compound; space group; system; functional; remark; E_surf [J m⁻²]
K6Mg3As4S12; I-43d; (211) surface; DFT-r2SCAN; -; 0.3
Bi2AlSr2LiH2; P-4m2; (1 0 1) slab; DFT-r2SCAN; may be polar; 0.6
Ta2TeO8; P2_1/c; (1 1 -1) slab; DFT-r2SCAN; -; 1.1
BaCsAsSe4; Pnma; (2 1 0) slab; r2SCAN+rVV10; -; 0.3
RhTc3Y2; P6_3/mmc; (10-10) slab; DFT-PBEsol; -; 2.1
MoCsOBr2F3; C2/m; (1 1 -2) slab; r2SCAN+rVV10; -; 0.2
L21 TiRu2Ge; -; (3 3 1) slab; DFT-r2SCAN; -; 2.7
KCsSb; R-3m; (11-20) slab; r2SCAN+rVV10; -; 0.3
MoSc8B12O3; P-3m1; (01-18) slab; DFT-r2SCAN; -; 2.0
Cu3TeSe2; Imm2; (0 1 1) slab; DFT-r2SCAN; -; 0.3
BiAsTeSeS; R3m; (11-20) slab; r2SCAN+rVV10; perhaps lowered by a distortion; 0.4
AcLaO2Te; Cmcm; (1 3 0) slab; r2SCAN+rVV10; -; 0.9
Co4Si3O12; I-42d; (001) surface, no spin; DFT-r2SCAN; may be polar; 1.6
SnFe8; R-3; (11-23) slab; DFT-r2SCAN; -; 2.1
LaOSe; P21/c; (100) surface; DFT-r2SCAN; -; 0.4
PdF2; Pa-3; (110) surface; DFT-r2SCAN; may be polar; 0.8
Ag2GaNbO10As2; Pna2_1; (0 1 1) slab; r2SCAN+rVV10; may be polar; 1.1
AuTlS; C2/m; (1 1 0) slab; DFT-r2SCAN; perhaps lowered by a distortion; 0.2
MgCo2O4; Pnma; (100) surface, no spin; DFT-r2SCAN; -; 1.7
In2Mg6N; P4/mmm; (1 0 0) slab; DFT-r2SCAN; -; 0.8
sulvanite-type NbCu3Te4; -; (1 0 0) slab; DFT-r2SCAN; -; 0.4
HfSc2S5; C2/m; (1 0 0) slab; r2SCAN+rVV10; -; 0.4
Na2Sn2S3; I213; (321) surface; DFT-r2SCAN; perhaps lowered by a distortion; 0.3
Ta2O3F3; I2_13; (1 1 0) slab; DFT-r2SCAN; -; 1.0